compound; symmetry; case; method; remark; result
Al2 La1 O6 Y1; P4/mmm, #123; 1/1 superlattice; PBEsol; -; "k (193 nm) 1.049; directionally averaged long-wavelength refractive index 2.184; birefringence (ne − no) -0.002"
Mn1 Ni2 Ta1; I4/mmm, #139; -; PBEsol; doubtful: two programs disagree under PBEsol; k (193 nm) 2.492
MgTe; Fm-3m; -; r2SCAN; doubtful: two programs disagree under PBEsol; k (193 nm) 2.781